First-principles data

DFT (r2SCAN) predicts that an O self-interstitial in monoclinic hafnium oxide (P21/c, no. 14) (spin magnetic moments of 0 and 1 μB in charge states 0 and -1, respectively) (remark: a lower electronic state was found; one charge is never the lowest (negative U); such values missed their lab check) has an E_rel (q = 0, from the q = -1 geometry) of 2.20 eV.